We ran r2SCAN+rVV10 on polar orthorhombic (Pca21) HfO2 with Gd on 12.5% of the cation sites and compensating vacancies on 3.12% of the O sites ((111) film at 0% biaxial strain, one quasi-random Hf28Gd4O62 cell) and found that its Born effective charge Z* of Gd (average) is 4.00 e, its Born effective charge Z* of Hf (average) is 5.14 e and its Born effective charge Z* of O (average) is -2.58 e.